Calculated properties

KLaRu2O6 (P4/mmm); PBEsol (remark: doubtful); max. atomic spin moment ms: 0.188 μB
HfNiMgO4 (P4122, no. 91); PBE+U; max. atomic spin moment ms: 1.770 μB
CrPS4, sheet, +1% biaxial strain in its plane; rVV10; max. atomic spin moment ms: 2.792 μB
ZrFeTlF7 (Cmcm, no. 63); PBE+U; max. atomic spin moment ms: 3.800 μB
triclinic nickel(II) metavanadate; r2SCAN; max. atomic spin moment ms: 1.535 μB
NbVAs2Cl2 (P2/m, no. 10); HSEsol; max. atomic spin moment ms: 2.253 μB
Ni13V2Nb3 (Cmmm, no. 65); PBE; max. atomic spin moment ms: 0.000 μB
Mn4ZnCoO8 (F-43m, no. 216); r2SCAN; max. atomic spin moment ms: 3.880 μB